Calculated properties

[HSE06 hybrid DFT] orthorhombic K₂CsBr₃ in Immm, orthorhombic: atomic volume = 41 Å³ per atom
[r²SCAN-L] tetragonal WMo₅Si₂ in P4̄m2, tetragonal: atomic volume = 15 Å³ per atom
[revTPSS] trigonal BeBaAsH in P3m1, trigonal: atomic volume = 18 Å³ per atom
[r2SCAN meta-GGA] Ni4In2Sn5Bi in P-42m: atomic volume = 20 Å³ per atom
[r2SCAN meta-GGA] orthorhombic Ga₅PSb₄ in Imm2, orthorhombic: atomic volume = 27 Å³ per atom
[MACE-MPA-0+D3(BJ) (machine-learned potential)] trigonal InHgTeI in P3m1, trigonal: atomic volume = 36 Å³ per atom
[r²SCAN+rVV10] SrCoRuGe2 in I-4m2: atomic volume = 18 Å³ per atom
[DFT-LDA] tetragonal ZnAgSr₂ in P4/mmm, tetragonal: atomic volume = 27 Å³ per atom